MnIrCoPb (space group Imm2) | hybrid DFT (HSE06) | computed E_gap: 0.00 eV
Ta4N5 (space group I4/m), (100) surface, 10.2 Å film | hybrid DFT (HSE06) | density of states within about 0.2 eV of the Fermi energy: 0.189 states/eV per atom
lanthanum copper fluoride LaCu₂F₆ (space group C2/m), (010) surface, 4.1 Å film | hybrid DFT (HSE06) | E_vac − E_VBM: 4.99 eV
MnAu₆Ag₂ intermetallic (space group C2/m) | DFT (LDA) | computed E_gap: 0.00 eV
HfTi2NbN4 (space group P4mm), Cr substituting for Ti (site 1 of 2), 1 in 8 | DFT (r2SCAN) (remark: doubtful) | net spin magnetic moment per cell: 1.734 μ_B
Fe3CoP4 (space group Pm), Ni substituting for Co, 1 in 4 | DFT (r2SCAN) (remark: doubtful) | density of states within about 0.4 eV of the Fermi energy: 0.321 states/eV per atom | net spin magnetic moment per cell: 3.433 μ_B | largest local magnetic moment (spin contribution): 1.234 μ_B
Y2PdGa (space group P4/mmm), (110) surface, 7.4 Å film | N12 | work function φ: 3.12 eV
ordered GaP₀.₄As₀.₂Sb₀.₄ (space group C2), neutral gallium vacancy (V_Ga) (site 3 of 5), 30-atom cell | hybrid DFT (HSE06) | computed gap between the highest occupied and lowest unoccupied levels: 0.000 eV